Relaxed structures from a DFT study of the aqueous equilibrium [Pb(C6H5O2)(H2O)2]⁺ ⇌ [Pb(C6H4O2)(H2O)2] + H⁺; ligand, in any protonation state: catecholate

They can include metastable forms and fragments. Learned potentials proposed many of the starting structures.

A dissolved species (6 C, 13 H, 6 O and 1 Pb atoms, charge +1, singlet), relaxed in B3LYP-D4 in a continuum of water:
26
pbc="F F F"
Pb 0.722 1.051 -2.172
O 1.159 -0.309 -0.364
C 0.446 -0.325 0.766
C 0.877 0.307 1.948
C 0.099 0.272 3.113
C -1.129 -0.395 3.116
C -1.579 -1.031 1.95
C -0.804 -0.996 0.792
O -1.278 -1.59 -0.352
H 1.842 0.821 1.935
H 0.458 0.77 4.017
H -1.742 -0.426 4.02
H -2.537 -1.557 1.929
O -1.817 0.834 -1.779
O 0.007 -1.379 -2.919
O 3.078 -0.417 -2.256
O 0.338 2.777 -0.206
H -0.582 -1.601 -1.044
H -1.934 -0.001 -1.28
H -2.131 1.533 -1.183
H 0.765 -1.89 -3.246
H -0.665 -1.44 -3.618
H 3.868 0.135 -2.146
H 2.797 -0.646 -1.346
H -0.517 3.228 -0.301
H 0.262 2.275 0.626

A dissolved species (6 C, 11 H, 5 O and 1 Pb atoms, charge +1, singlet), relaxed in B3LYP-D4 in a continuum of water:
23
pbc="F F F"
Pb -0.837 2.644 -1.067
O -1.693 -0.572 0.599
C -0.338 -0.756 0.813
C 0.217 -2.029 0.924
C 1.599 -2.185 1.099
C 2.416 -1.053 1.154
C 1.854 0.225 1.046
C 0.466 0.411 0.884
O -0.078 1.628 0.816
H -0.441 -2.901 0.868
H 2.026 -3.187 1.185
H 3.496 -1.159 1.285
H 2.485 1.117 1.102
O 1.436 1.709 -1.972
O -2.992 1.973 0.264
O -1.543 0.441 -2.018
H -2.168 -1.415 0.679
H 1.36 1.293 -2.846
H 1.741 0.998 -1.381
H -3.773 1.834 -0.297
H -2.712 1.078 0.545
H -0.801 0.001 -2.465
H -1.721 -0.098 -1.215

A dissolved species (6 C, 9 H, 4 O and 1 Pb atoms, charge +1, singlet), relaxed in B3LYP-D4 in a continuum of water:
20
pbc="F F F"
Pb 1.885 0.799 -1.919
O 1.797 0.37 0.646
C 0.504 0.317 1.126
C 0.199 -0.078 2.425
C -1.136 -0.093 2.852
C -2.146 0.293 1.965
C -1.832 0.685 0.659
C -0.5 0.705 0.203
O -0.187 1.071 -1.042
H 1.011 -0.371 3.097
H -1.377 -0.402 3.871
H -3.19 0.288 2.287
H -2.619 0.983 -0.039
O 1.273 -1.648 -1.797
O 0.391 0.729 -4.011
H 1.171 -1.91 -0.866
H -0.446 0.271 -3.826
H 0.792 0.237 -4.746
H 2.438 -0.016 1.265
H 1.97 -2.228 -2.148

A dissolved species (6 C, 7 H, 3 O and 1 Pb atoms, charge +1, singlet), relaxed in B3LYP-D4 in a continuum of water:
17
pbc="F F F"
Pb -2.26 -1.217 -2.162
O -1.869 -0.528 0.196
C -0.697 0.194 0.357
C -0.144 0.461 1.604
C 1.036 1.211 1.689
C 1.638 1.684 0.518
C 1.076 1.407 -0.733
C -0.104 0.65 -0.846
O -0.657 0.362 -2.029
H -0.64 0.08 2.502
H 1.477 1.421 2.666
H 2.558 2.271 0.574
H 1.548 1.769 -1.65
O -0.388 -2.778 -1.581
H -2.116 -1.031 0.991
H 0.229 -2.363 -0.953
H -0.689 -3.592 -1.142

A dissolved species with 12 outer waters (6 C, 33 H, 16 O and 1 Pb atoms, charge +1, singlet), relaxed in B3LYP-D4 in a continuum of water:
56
pbc="F F F"
Pb 0.494 2.041 -0.641
O 0.52 1.678 1.876
C -0.536 0.931 2.332
C -0.593 0.425 3.632
C -1.7 -0.33 4.042
C -2.748 -0.567 3.147
C -2.69 -0.06 1.843
C -1.584 0.69 1.412
O -1.497 1.15 0.15
H 0.232 0.627 4.318
H -1.739 -0.725 5.059
H -3.617 -1.152 3.46
H -3.497 -0.251 1.132
O 1.606 -0.135 -0.369
O -0.111 0.797 -2.85
H 0.991 -0.8 0.048
H -0.868 0.217 -2.564
H 0.633 0.179 -3.034
H 1.396 1.459 2.344
H 1.805 -0.477 -1.28
O -2.247 -0.491 -1.834
H -2.943 0.009 -2.326
H -2.063 0.058 -1.027
O -1.696 2.201 -4.628
H -1.018 1.762 -4.065
H -1.52 3.15 -4.54
O 4.35 3.387 2.993
H 3.81 4.18 2.844
H 5.014 3.413 2.286
O -3.584 2.665 -0.679
H -3.275 3.582 -0.727
H -2.808 2.147 -0.343
O -1.28 -2.958 -1.371
H -1.968 -3.632 -1.272
H -1.745 -2.12 -1.625
O 1.968 -1.024 -2.906
H 2.841 -0.97 -3.322
H 1.806 -1.987 -2.7
O 1.406 -3.504 -2.055
H 1.852 -3.501 -1.177
H 0.453 -3.383 -1.85
O 0.076 -2.037 0.796
H -0.521 -1.701 1.481
H -0.502 -2.417 0.088
O 3.758 -0.8 1.17
H 3.064 -0.49 0.537
H 4.604 -0.568 0.759
O 2.493 -3.377 0.579
H 1.625 -3 0.842
H 3.11 -2.636 0.738
O 2.787 1.099 2.984
H 3.366 1.896 2.963
H 3.223 0.434 2.403
O -3.896 1.333 -3.102
H -3.186 1.69 -3.683
H -3.851 1.891 -2.29

A dissolved species with 12 outer waters (6 C, 37 H, 18 O and 1 Pb atoms, charge +1, singlet), relaxed in B3LYP-D4 in a continuum of water:
62
pbc="F F F"
Pb -0.067 1.092 -0.516
O -0.08 -0.379 1.312
C -1.022 -0.369 2.274
C -0.75 0.104 3.571
C -1.739 0.117 4.562
C -3.024 -0.346 4.27
C -3.314 -0.822 2.986
C -2.331 -0.837 1.994
O -2.673 -1.291 0.751
H 0.259 0.461 3.79
H -1.498 0.489 5.561
H -3.805 -0.339 5.034
H -4.314 -1.187 2.735
O -2.671 1.342 -0.616
O -1.128 -0.958 -1.505
O 1.992 -0.512 -1.119
O -0.813 2.73 1.648
H -1.915 -1.289 0.12
H -3.035 0.552 -0.178
H -2.982 2.112 -0.09
H -0.595 -1.654 -1.973
H -1.882 -0.766 -2.121
H 2.835 -0.15 -0.746
H 1.814 -1.312 -0.57
H -1.672 3.154 1.427
H -1.016 2.106 2.367
O -3.307 3.615 0.853
H -4.027 3.596 1.503
H -3.432 4.44 0.356
O 2.452 0.557 2.187
H 3.096 0.406 1.462
H 1.603 0.161 1.887
O -3.145 -0.692 -3.304
H -3.07 0.088 -3.875
H -2.841 -1.453 -3.861
O 4.272 0.373 0.064
H 5.009 -0.255 0.039
H 4.622 1.227 -0.308
O 5.037 2.763 -0.931
H 5.321 2.713 -1.857
H 4.147 3.205 -0.954
O 1.899 3.23 1.747
H 0.918 3.211 1.751
H 2.146 2.29 1.933
O -2.13 -2.913 -4.543
H -1.858 -2.831 -5.47
H -1.288 -2.974 -4.027
O 1.265 -2.525 0.638
H 1.928 -2.686 1.326
H 0.684 -1.787 0.985
O 0.071 -2.921 -2.928
H 0.246 -3.628 -2.259
H 0.949 -2.583 -3.226
O 0.501 -4.663 -0.86
H 0.714 -3.935 -0.225
H -0.324 -5.054 -0.533
O 2.56 3.875 -0.797
H 1.94 3.41 -1.38
H 2.287 3.618 0.126
O 2.461 -1.698 -3.535
H 2.353 -1.175 -2.7
H 2.367 -1.054 -4.253

A dissolved species with 12 outer waters (6 C, 39 H, 19 O and 1 Pb atoms, charge +1, singlet), relaxed in B3LYP-D4 in a continuum of water:
65
pbc="F F F"
Pb -0.321 -0.501 -0.481
O 2.019 -0.308 -0.486
C 2.63 0.882 -0.511
C 3.178 1.481 0.64
C 3.795 2.738 0.577
C 3.872 3.42 -0.641
C 3.336 2.839 -1.799
C 2.726 1.587 -1.737
O 2.19 1.046 -2.877
H 3.112 0.938 1.586
H 4.212 3.181 1.484
H 4.348 4.402 -0.698
H 3.387 3.354 -2.761
O 0.493 -1.195 -2.978
O 0.478 -3.103 -0.178
O -0.575 1.519 -2.422
O -0.109 -1.231 2.163
O -0.023 1.855 0.888
H 1.845 0.141 -2.708
H -0.176 -0.931 -3.627
H 0.545 -2.184 -3.027
H 1.262 -2.962 0.398
H -0.232 -3.425 0.432
H -0.771 2.367 -1.962
H 0.334 1.576 -2.773
H -0.365 -0.443 2.688
H 0.858 -1.384 2.239
H -0.46 1.65 1.758
H 0.924 1.989 1.069
O -3.667 1.863 -0.82
H -3.483 1.304 -1.605
H -2.929 2.51 -0.799
O -1.377 3.493 -0.736
H -0.835 3.057 -0.031
H -1.217 4.446 -0.67
O -1.412 1.001 3.001
H -2.216 0.731 2.486
H -1.716 1.512 3.786
O -3.462 0.223 1.392
H -3.449 -0.685 1.016
H -3.527 0.819 0.607
O 0.677 -3.889 -2.752
H -0.095 -4.412 -3.013
H 0.595 -3.763 -1.774
O 2.427 -2.023 1.485
H 2.419 -1.324 0.773
H 3.363 -2.137 1.76
O -2.629 -2.387 -2.303
H -2.668 -1.45 -2.619
H -1.701 -2.651 -2.403
O -2.86 0.249 -3.022
H -3.225 0.447 -3.897
H -1.984 0.706 -2.981
O -1.478 -3.569 1.701
H -1.064 -2.755 2.067
H -2.264 -3.224 1.217
O -3.492 -2.35 0.268
H -4.382 -2.733 0.265
H -3.187 -2.374 -0.678
O -2.148 2.457 5.239
H -2.925 3.021 5.098
H -2.396 1.889 5.986
O 5.107 -2.304 2.225
H 5.35 -3.214 2.46
H 5.338 -1.782 3.01
